Calculated properties

1. RbAu2Br3 (Cmcm): PBE+D3 effective mass of electrons 0.44 mₑ
2. CdSiAs2 (P3m1), at 2 GPa: PBE+D3 DOS within ~0.2 eV of E_F 0.388 states/eV per atom, average electron speed at the Fermi level 3.840 10⁵ m/s